DFT results

Q: What does DFT (PBEsol) give for monoclinic ScGaInBN$_4$ in Pm (remark: doubtful)?
A: The hole mass (harmonic mean over directions) is 0.391 m_e.

Task: estimate the r2SCAN meta-GGA result for hexagonal antimony(III) oxide in P6$_3$mc.
Answer: hole mass (harmonic mean over directions) 0.976 m_e